Task: estimate the r2SCAN meta-GGA result for ScTeBr (C2/m).
Answer: orientationally averaged effective hole mass (harmonic average) 0.579 m_e

Task: estimate the GLLB-SC result for Cd3MgSe2Te2 (No. 156).
Answer: orientationally averaged effective hole mass (harmonic average) 0.335 m_e

Q: What does r2SCAN meta-GGA give for ZnBiAsSe (R3m)?
A: The orientationally averaged effective hole mass (harmonic average) is 0.307 m_e.

Q: What does r2SCAN meta-GGA give for KTlPdCl3Br (Pm) (remark: doubtful)?
A: The orientationally averaged effective hole mass (harmonic average) is 1.470 m_e.

Q: What does DFT (PBEsol) give for Cd4Zn3Te7 (R3m)?
A: The orientationally averaged effective hole mass (harmonic average) is 0.183 m_e, the GH is 17.09 GPa, the VRH Young's modulus is 45.41 GPa, the single-crystal elastic constant C11 is 69.34 GPa and the single-crystal elastic constant C12 is 31.42 GPa.

Q: What does DFT-LDA give for In2C3N6 (No. 155)?
A: The orientationally averaged effective hole mass (harmonic average) is 1.641 m_e.

Task: estimate the r2SCAN+rVV10 result for CrGe2 (No. 180).
Answer: orientationally averaged effective hole mass (harmonic average) 1.357 m_e

Task: estimate the r2SCAN meta-GGA result for Cs2LaBiS4 (P2/m).
Answer: orientationally averaged effective hole mass (harmonic average) 0.628 m_e

Task: estimate the r2SCAN+D4 result for CaMg3As2N6 (No. 1).
Answer: orientationally averaged effective hole mass (harmonic average) 1.647 m_e

Task: estimate the DFT (PBEsol) result for Ba6SSe3Te2 (C2/m).
Answer: orientationally averaged effective hole mass (harmonic average) 0.440 m_e, GH 21.16 GPa, VRH Young's modulus 53.44 GPa, Poisson's ratio (Voigt–Reuss–Hill average) 0.263 and vL (polycrystal) 3.598 km s⁻¹

Q: What does DFT (PBEsol) give for Ca2Sb2O7 (C2/m)?
A: The orientationally averaged effective hole mass (harmonic average) is 2.275 m_e, the GH is 28.87 GPa, the VRH Young's modulus is 77.85 GPa, the Poisson's ratio (Voigt–Reuss–Hill average) is 0.348 and the vL (polycrystal) is 5.507 km s⁻¹.

Task: estimate the DFT (PBEsol) result for Cs2SrCaI2Br4 (No. 139).
Answer: orientationally averaged effective hole mass (harmonic average) 1.222 m_e